{"formula": "Li5LaSi4", "sg": "P4/m", "xc": "PBE", "remark": "doubtful: the cell and its end members may not have kept one structure", "enthalpy of mixing ΔH_mix from the P4/mbm end members La3Si2 and Li3Si2 [meV/atom]": 106.5}
{"formula": "Li3La3Si4", "sg": "Amm2", "xc": "r²SCAN+D3(BJ)", "remark": "doubtful: it includes the strain energy of another functional's geometry", "enthalpy of mixing ΔH_mix from the P4/mbm end members La3Si2 and Li3Si2 [meV/atom]": 178.3}